compound; case; functional; remark; standard deviation over sites of the formation energy (charge +1) [eV]
O vacancy holding one H in amorphous In-Sn oxide (In:Sn = 1:1); Fermi level at the conduction band minimum, against ½O2 and ½H2; HISS; "a learned potential made the glass; not checked against measurements"; 0.42